Crystal & Symmetry & Method & Result \\
\hline
SnBiAg2Se4 & R3m & DFT (r2SCAN) & principal component of the electric field gradient at the bismuth site 5.59 ×10²¹ V/m²; bismuth electric field gradient (EFG) asymmetry parameter 0.00; magnitude of CQ(Bi) 57.0 MHz; max. NQR freq. (Bi) 9.51 MHz; principal component of the electric field gradient at the tin site 1.08 ×10²¹ V/m²; tin electric field gradient (EFG) asymmetry parameter 0.00 \\
Ga2Ca2O5 & Ima2 & DFT (r2SCAN) & principal component of the electric field gradient at the calcium site 2.14 ×10²¹ V/m²; calcium electric field gradient (EFG) asymmetry parameter 0.82; magnitude of CQ(Ca) 2.11 MHz; max. NQR freq. (Ca) 0.420 MHz \\